AlH2(acac) adsorbed on Co(0001), acac: acetylacetonate by rev-vdW-DF2 (remark: some starts fell apart, so it may be short-lived) → shortest adsorbate-to-substrate Al–Co bond distance 2.39 Å, shortest adsorbate-to-substrate C–Co bond distance 2.01 Å, shortest adsorbate-to-substrate O–Co bond distance 2.12 Å, shortest adsorbate-to-substrate H–Co bond distance 1.57 Å, longest C-C bond length in the adsorbate 1.52 Å, longest Al-O bond length in the adsorbate 1.90 Å
Al(C2H5)3(ads) on (Al,Co)-terminated CoAl(110) (Co precoverage = 17.6 atoms/nm²), 0.91 nm² cell by rev-vdW-DF2 (remark: an adsorbed state may be short-lived; it may split as it lands) → shortest adsorbate-to-substrate Al–Co bond distance 2.44 Å, shortest adsorbate-to-substrate C–Co bond distance 2.11 Å, longest Al-C bond length in the adsorbate 2.24 Å, longest C-C bond length in the adsorbate 1.54 Å